| Compound | Symmetry | Case | Functional | Remark | Result |
|---|---|---|---|---|---|
| YAuSi | P63/mmc | - | DFT (PBEsol) | - | lowest optical phonon at the zone centre (negative if imaginary) -61.45 cm⁻¹ |
| TiMnLaGe2 | I-4m2 | - | MACE-MPA-0 (machine-learned potential) | - | lowest optical phonon at the zone centre (negative if imaginary) 107.0 cm⁻¹ |
| InRuZrSc | P4mm | - | DFT (PBEsol) | - | lowest optical phonon at the zone centre (negative if imaginary) 107.3 cm⁻¹ |
| gray As | R-3m | +2.4% biaxial strain in the (0001) plane | r2SCAN+D3(BJ) | - | lowest optical phonon at the zone centre (negative if imaginary) 161.4 cm⁻¹ |
| Ru2CeKO6 | P4/mmm | - | SevenNet-l3i5 (machine-learned potential) | - | lowest optical phonon at the zone centre (negative if imaginary) -38.03 cm⁻¹ |
| Ga2Ba3O6 | I4/mmm | - | SevenNet-l3i5+D3(BJ) (machine-learned potential) | - | lowest optical phonon at the zone centre (negative if imaginary) 62.97 cm⁻¹ |
| V3CoNi2Si3 | P3m1 | - | SevenNet-0 (machine-learned potential) | - | lowest optical phonon at the zone centre (negative if imaginary) 27.99 cm⁻¹ |
| HfScP2 | R-3m | - | N12 | - | lowest optical phonon at the zone centre (negative if imaginary) 172.2 cm⁻¹ |
| Sn3RuY3Ge2 | P-62m | - | PET-MAD-S 1.6 (machine-learned potential) | - | lowest optical phonon at the zone centre (negative if imaginary) 83.54 cm⁻¹ |
| MoRu2CrN4 | P3m1 | - | MACE-MPA-0 (machine-learned potential) | - | lowest optical phonon at the zone centre (negative if imaginary) -54.34 cm⁻¹ |
| Cd2Zr | I41/amd | - | PET-OMat-S (machine-learned potential) | - | lowest optical phonon at the zone centre (negative if imaginary) 50.87 cm⁻¹ |
| Co6VTa | Pmm2 | - | DFT (PBEsol) | - | lowest optical phonon at the zone centre (negative if imaginary) 127.6 cm⁻¹ |
| HfSrGe2O6 | F-43m | - | DFT (PBEsol) | - | lowest optical phonon at the zone centre (negative if imaginary) -193.6 cm⁻¹; mean electronic relative permittivity 6.133; long-wavelength refractive index (mean over directions) 2.477; birefringence (extraordinary less ordinary index) 0.000 |
| CClN | Pmmn | at 4.5 gigapascals | HSE06+D3 | - | lowest optical phonon at the zone centre (negative if imaginary) 95.97 cm⁻¹ |
| Na2CsAs | Fm-3m | - | DFT-LDA | - | lowest optical phonon at the zone centre (negative if imaginary) 66.04 cm⁻¹ |
| GeSi5 | P-3m1 | [0001] axis strained uniaxially by +2% | DFT (PBEsol) | - | lowest optical phonon at the zone centre (negative if imaginary) 54.93 cm⁻¹ |
| AgPbTeF | P4/nmm | - | SOGGA | - | lowest optical phonon at the zone centre (negative if imaginary) 39.96 cm⁻¹; mean electronic relative permittivity 12.94; long-wavelength refractive index (mean over directions) 3.598 |
| Al2GaPAs2 | Imm2 | +6.75% shear strain between [100] and [001] | DFT (PBEsol) | - | lowest optical phonon at the zone centre (negative if imaginary) 89.61 cm⁻¹ |
| SnSr2BaO | P4/mmm | - | MACE-MPA-0+D3(BJ) (machine-learned potential) | - | lowest optical phonon at the zone centre (negative if imaginary) 62.25 cm⁻¹ |
| Bi4La5Sb | Immm | - | PET-OMat-S (machine-learned potential) | - | lowest optical phonon at the zone centre (negative if imaginary) 35.32 cm⁻¹ |
| C6H10N2O4 | Ibam | at 1.5 gigapascals | CHGNet 0.3.0+D3(BJ) (machine-learned potential) | - | lowest optical phonon at the zone centre (negative if imaginary) 46.84 cm⁻¹ |
| carbon dioxide | Pbcn | -2.25% biaxial strain parallel to (100) | rVV10 | - | lowest optical phonon at the zone centre (negative if imaginary) -26.24 cm⁻¹ |
| Pd3GeSe5 | R3 | - | SevenNet-0 (machine-learned potential) | - | lowest optical phonon at the zone centre (negative if imaginary) 41.51 cm⁻¹ |
| Rh8Cu | I4/mmm | - | DFT (PBEsol) | - | lowest optical phonon at the zone centre (negative if imaginary) 140.6 cm⁻¹ |
| PtLiBa | P4/nmm | - | DFT (PBEsol) | - | lowest optical phonon at the zone centre (negative if imaginary) 52.47 cm⁻¹ |
| Ge2Te5 | C2/m | - | PET-MAD-S 1.6 (machine-learned potential) | - | lowest optical phonon at the zone centre (negative if imaginary) 26.12 cm⁻¹ |
| Al4N3P | Amm2 | - | vdW-DF2 | - | lowest optical phonon at the zone centre (negative if imaginary) 166.2 cm⁻¹ |
| AlGa2NAs2 | Imm2 | - | MACE-MPA-0 (machine-learned potential) | doubtful: it relaxed to a cell whose proportions differ from the given one's by over 8% | lowest optical phonon at the zone centre (negative if imaginary) 70.09 cm⁻¹ |
| ordered Hg0.5Cd0.5S0.5Te0.5 | R3m | -1% biaxial strain parallel to (0001) | DFT (PBEsol) | - | lowest optical phonon at the zone centre (negative if imaginary) 24.00 cm⁻¹ |
| Co3AgNi | Cm | - | EAM (force field) | - | lowest optical phonon at the zone centre (negative if imaginary) 109.6 cm⁻¹ |
| AlMn3Ta2 | P4/mmm | - | PET-OMat-S (machine-learned potential) | - | lowest optical phonon at the zone centre (negative if imaginary) 82.93 cm⁻¹ |
| PtAg9 | Pmmm | - | PET-MAD-S 1.6 (machine-learned potential) | - | lowest optical phonon at the zone centre (negative if imaginary) 26.31 cm⁻¹ |